First-principles data

C40 tantalum disilicide [P6_422] by r2SCAN -> density 9.11 g cm⁻³, formation energy ΔEcp relative to the most competing phases -104 meV per atom, E_coh per atom 6.22 eV atom⁻¹, DOS at EF 0.31 per eV per atom [lab value: density = 9.14 g/cm³ (hexagonal, theoretical density)]
R-3 La4Ti3O12(10-14) on Pnma Cs2S(100) by r²SCAN+rVV10 -> work of separation 0.940 J m⁻², minimum distance across the interface d_min 2.74 angstrom, dipole potential step across the interface 2.11 eV
orthorhombic YScO3(001)/trigonal Si3N4(10-10) interface by r²SCAN+rVV10 with HSE06 band edges -> ΔEv (YScO3 relative to Si3N4) -1.88 eV, ΔEc (YScO3 relative to Si3N4) -1.72 eV
Re(0001) on MgF2(100) (rutile structure) by r²SCAN+rVV10 (remark: this method failed a lab check: a work of adhesion's change between two substrates) -> work of separation 0.480 J m⁻², adhesion energy Wad (capped at twice the metal's surface energy) 0.481 J m⁻², Young's contact angle 148 degrees